Simulation summary

amorphous In-Ga-Zn oxide (In:Ga:Zn = 4:1:1), In atom (bonded to 6 O; 3.79 Å from the defect) at interstitial H (charge -1; as H on metal; nearest metals Zn at 1.7 Å, In at 1.8 Å, Ga at 2.8 Å, In at 3.3 Å and In at 3.4 Å)
functional: LAK on r2SCAN geometries
remark: such values missed their lab check, which had only other elements; a learned potential made the glass; usually not the lowest form at this charge; the sign means little, as η is near 1
¹¹⁵In quadrupole coupling C_Q (eQV_zz/h): -144 MHz

decomposition of adsorbed Al(C2H5)2Cl to adsorbed Al(C2H5)Cl and adsorbed C2H5 on Al/Ru-terminated RuAl(110)
functional: RPBE//rev-vdW-DF2
reaction barrier measured from the adsorbed reactant: 0.11 eV
energy of the activated complex relative to the reactant in the gas phase: -0.64 eV

atomic O at the stepped Ir(211) surface, 4 O adatoms per cell (5.5 nm⁻²), the most weakly bound one in its preferred site while the rest remain adsorbed
functional: rev-vdW-DF2
maximum displacement of a substrate atom due to all O atoms in the supercell: 0.16 Å
total host strain energy E_strain from all O atoms in the cell: 0.55 eV

tetragonal niobium trialuminide (NbAl3) (space group I4/mmm), D0₂₂, equal biaxial tensile strain within the (110) plane, zero stress along the plane normal
functional: r2SCAN meta-GGA
relative volume change at 0.8% biaxial strain: 1.4 %
relative volume change at 2% biaxial strain: 3.5 %
relative volume change at 4% biaxial strain: 7.2 %
relative volume change at 6% biaxial strain: 11.0 %
relative volume change at 8% biaxial strain: 14.8 %
relative volume change at 10% biaxial strain: 18.7 %

reaction Ta((CH3)3CN)(HN(CH3)2)(N(CH3)2)N* → Ta((CH3)3CN)(N(CH3)2)N* + HN(CH3)2* on N-terminated ε-TaN(10-11)
functional: rev-vdW-DF2
remark: this method puts whole depositions too far uphill
reaction energy for separately adsorbed reactants and products: -0.88 eV

N on O's site with added H near the interface of amorphous HfO2 on amorphous In3GaZn2O8, 0.5 Å into the amorphous In3GaZn2O8 from interface 1
functional: HISS
remark: one site in one model; includes a wider rearrangement of the stack; the passivant doesn't stay bonded at the defect; not checked against measurements
defect passivation energy, H2 molecule reference, mid-gap Fermi level of amorphous In3GaZn2O8 (negative = energy released): -1.25 eV

amorphous InGaZnO_x (In/Ga/Zn molar ratio 2/3/1), O atom (neighbours Ga at 1.92 Å (which has 4 O), Ga at 1.93 Å (4 O), Zn at 2.22 Å (4 O), Zn at 2.25 Å (4 O); 1.72 Å from the defect) at an O vacancy (charge +2; the missing O was bonded to 2 Ga and 1 Zn; nearest metals Ga at 2.0 Å, Zn at 2.1 Å, Zn at 2.7 Å, Ga at 3.2 Å and Ga at 3.2 Å), broadening = 1 eV, energy calibrated to expt. ZnO peak
functional: LAK with a full core hole on r2SCAN geometries
remark: such values missed their lab check; a learned potential made the glass; includes a lasting rearrangement of the glass
E_onset (O K-edge, σ = 0.25 Mb): 532.43 eV
O K-edge XAS centroid (528–548 eV): 538.12 eV
O K-edge XANES peak energy (peak 1 of 2): 533.7 eV
photon energy of O K-edge absorption peak 2 of 2: 536.6 eV

α-cristobalite SiO2(101) with 4.9 single silanols per nm², loss peak (mostly the symmetric C-H stretch of CH3 bonded to Si) in the infrared difference spectrum (after less before, reacting groups only, field normal to the surface, 20 cm-1 line width) of the step O-SiMe3* + WF6 → O-WF5* + SiMe3F (earlier: SiMe3(NMe2) binds at O-H and loses NMe2 as HNMe2), 1.6 nm² cell
functional: r2SCAN+rVV10
remark: not checked against measurements; the product may have lower forms
decrease in IR intensity per cell (single-line equivalent, matched by peak height): 2.1 km/mol